First-principles data

Fe2 Mn1 Pt1 [R-3m, No. 166], fixed MnFe2Ni cell by MACE-MPA-0 (machine-learned potential) => lowest zone-center optical phonon frequency (negative if imaginary) 84.95 cm^-1
Au3 In1 O6 Tl2 [C2/m, No. 12] by PBEsol => V/N 16 Å³ per atom
Ag1 Al2 Cu3 Ni1 [Cm, No. 8] by PBEsol => N(E) within ~0.4 eV of EF 0.312 states/eV per atom, highest phonon frequency at q = 0 for the cell used in the calculation 324.8 cm^-1
Co1 Ru2 [P63/mmc, No. 194], fixed Fe2Co cell by SevenNet-l3i5 (machine-learned potential) (remark: without LO-TO splitting) => ω_max(Γ) 334 cm^-1
Ge1 Se1 Sn1 Te1 [R3m, No. 160] by LDA => harmonic average of the effective mass of holes over crystal directions 0.217 m₀
Ba2 Ge1 Li3 [R-3m, No. 166] by HSE06 (remark: doubtful: it relaxed to a cell whose proportions differ from the given one's by over 8%) => lowest zone-center optical phonon frequency (negative if imaginary) -80.45 cm^-1
As2 Cd2 Ge1 P1 Sb1 Si1 [P1, No. 1] by LDA (remark: doubtful: it includes the strain energy of another functional's geometry) => mixing energy relative to Cd2Si2PSbAs2 and Cd2Ge2PSbAs2 in the C2 structure 0.014 meV/atom
Cu3 Ti1 [Pm-3m, No. 221] by PBEsol (remark: without LO-TO splitting) => ω_max(Γ) 239 cm^-1
Pt2 S5 Se1 V1 [P3m1, No. 156] by HISS => magnetization M 0.1 μB/atom
Bi3 K3 S2 Se3 Te1 [Cm, No. 8] by LDA (remark: doubtful) => harmonic average of the effective mass of holes over crystal directions 0.966 m₀
La1 Rh2 Zn3 [P6/mmm, No. 191] by PBEsol => formation energy from the elements -0.5 eV/atom
N5 Ta2 V2 Zr1 [P3m1, No. 156] by TM => N(E) within ~0.2 eV of EF 0.254 states/eV per atom